Calculated properties

Within LAK on r2SCAN geometries, a Ga atom (neighbours O at 1.86, 1.87, 1.96 and 2.18 Å; H at 1.55 Å; nearest metal Ga at 2.77 Å; 1.55 Å from the defect) at interstitial H (charge -1; as H on metal; nearest metals Ga at 1.6 Å, Ga at 2.1 Å, Ga at 2.5 Å, Ga at 3.0 Å and Ga at 3.7 Å) in amorphous Ga-Zn oxide (Ga:Zn = 5:1) (remark: such values missed their lab check; a learned potential made the glass; usually not the lowest form at this charge; includes a lasting rearrangement of the glass) is found to have a quadrupole coupling C_Q of ⁷¹Ga of -26.1 MHz and a field-gradient asymmetry η of 0.37.
Within LAK on r2SCAN geometries, a Ga atom (bonded to 4 O; 2.62 Å from the defect) at interstitial H (charge -1; as H on metal; nearest metals In at 1.8 Å, Ga at 1.9 Å, Ga at 2.6 Å, In at 2.7 Å and Ga at 3.2 Å) in amorphous InGaO_x (In/Ga = 1/2) (remark: such values missed their lab check; a learned potential made the glass; usually not the lowest form at this charge) is found to have a quadrupole coupling C_Q of ⁷¹Ga of 21.7 MHz.